When orthorhombic Fr4BiAsP4 (Fmm2) is calculated with PET-MAD-S 1.6 (machine-learned potential) (remark: doubtful: the cell and its end members may not have kept one structure), the enthalpy of mixing ΔH_mix from the Fmmm end members Fr2AsP2 and Fr2BiP2 is -2.542 meV/atom.